Calculated properties

PBEsol gives a neutral N-on-C antisite (site 1 of 2) in Hf6C3N2O [P-1] (36-atom cell) a density of states within about 0.4 eV of the Fermi energy of 0.238 states/eV per atom.
HSE06 gives Bi1 La2 Te1 [I41/amd, tetragonal] a density of states within about 0.4 eV of the Fermi energy of 0.395 states/eV per atom.